First-principles data

| compound | system | method | remark | result |
|---|---|---|---|---|
| ZnEt2 adsorbed on fluorinated monoclinic HfO2(-111), with 18.3 F per nm² | coverage 0.76 per nm², intact | RPBE-D3//r2SCAN+rVV10 | not checked against measurements; the surface is metastable, as it has a lower form; a bond of the surface opens | adsorbate binding energy E_b (more negative = stronger binding) -0.47 eV |
| Ir(acac)3 on α-Al2O3(0001) bearing 15.3 nm⁻² bridging OH | coverage 0.73 per nm², intact | RPBE-D3//r2SCAN+rVV10 | not checked against measurements | adsorbate binding energy E_b (more negative = stronger binding) -0.99 eV |
| trimethyl(pyrrolidino)silane adsorbed on α-cristobalite SiO2(101) with 2.4 OSiMe3 and 2.4 OH per nm² | coverage 0.61 per nm², intact | r2SCAN+rVV10 in VASP | not checked against measurements; distant slab atoms move, so it may depend on the cell's size; one of several forms of this termination | adsorbate binding energy E_b (more negative = stronger binding) -0.67 eV |
| Mo(CH2CHCH2)Cp(CO)2 adsorbed on Mo(110) precovered with 4.6 NH per nm² | 1.75 nm² cell | rev-vdW-DF2 | this method missed its lab check on clean surfaces | adsorption energy ΔE_ads (exothermic negative) -4.78 eV |
| NbCl5 on Si(100)-(2×1) with each dimer atom capped by a single Cl | coverage 0.85 per nm², intact | rev-vdW-DF2//r2SCAN+rVV10 | not checked against measurements | adsorbate binding energy E_b (more negative = stronger binding) -0.34 eV |
| cyclo-CH2CH2CH2CH2CH2 adsorbed on Ru(10-11) | - | RPBE//rev-vdW-DF2 | the same calculation in rev-vdW-DF2 missed its lab check | adsorption energy ΔE_ads (exothermic negative) 0.23 eV; E_form using CH4 gas and H2 gas as references 4.34 eV |